scalar-relativistic r²SCAN predicts that a free pair of neutral ruthenium and osmium atoms (lowest electronic state found, classical scattering, repulsive part of the potential, Os projectile on a stationary Ru target, lab-frame energy) (remark: not checked against measurements) has a cross-section for nuclear stopping at an energy of 288 eV of 622 eV Å², a cross-section for nuclear stopping at an energy of 865 eV of 1280 eV Å², a cross-section for nuclear stopping at an energy of 2882 eV of 2580 eV Å² and a cross-section for nuclear stopping at an energy of 8646 eV of 4380 eV Å².
r²SCAN-D4/SMD//B3LYP-D4 gives the aqueous etch step in which H2O cleaves the Si-Si bond of Si(GeH3)2(OH)-SiH3 (cluster model of SiGe) (neat H₂O, 3 added explicit H₂O, associative route other than the lowest-lying one located) (remark: this method missed its lab check) a Gibbs energy of activation at 25 °C taken as the largest increase from the reactants or any preceding minimum of 109.9 kJ/mol.